Formula & Space group & System & Functional & Remark & Highest zone-center phonon [cm⁻¹] \\
\hline
La2ZnNiSb2 & P-6m2 & - & DFT (PBEsol) & without LO-TO splitting & 236 \\
HfSiGe2O8 & Cmm2 & - & PET-MAD-S 1.6 (machine-learned potential) & without LO-TO splitting & 884 \\
Al5N2As3 & Cm & - & PET-OMAD-S (machine-learned potential) & without LO-TO splitting & 649 \\
Ag3Si & Pmm2 & - & PET-MAD-S 1.6 (machine-learned potential) & without LO-TO splitting & 202 \\
Fr2CuAgTiS4 & C222 & ε = +2% along [010], all other strain components zero & r2SCAN meta-GGA & without LO-TO splitting & 416 \\
Sc2CuAl3 & P-6m2 & - & DFT (PBEsol) & without LO-TO splitting & 403 \\
Si3GeSn2 & I-4m2 & (001) in-plane biaxial strain of +2% & r2SCAN meta-GGA & without LO-TO splitting & 364 \\
LaGaSi2 & P-3m1 & fixed LaAlSi2 cell & r2SCAN meta-GGA & without LO-TO splitting & 330 \\
Hg5SeTe4 & R3m & - & PET-OMat-S (machine-learned potential) & without LO-TO splitting & 148 \\
Au5SiP & P4/mmm & - & MACE-MPA-0 (machine-learned potential) & without LO-TO splitting & 161 \\
FeGa2Si & P6_3/mmc & - & HSE06 hybrid DFT & without LO-TO splitting & 378 \\
Cd4HgSeTe4 & I-4 & -2.4% strain applied along the [110] axis & Stillinger-Weber (force field) & without LO-TO splitting & 232 \\
TaNb2Mo3 & Cmmm & - & HSE06 hybrid DFT & without LO-TO splitting & 257 \\
ScZrRhCu & F-43m & (001) in-plane biaxial strain of +2.25% & DFT (PBEsol) & without LO-TO splitting & 248 \\
In2AsBi & I-42d & - & PET-OMAD-S (machine-learned potential) & without LO-TO splitting & 206 \\
Ir3CuAl4 & P4/mmm & - & r2SCAN meta-GGA & without LO-TO splitting & 442 \\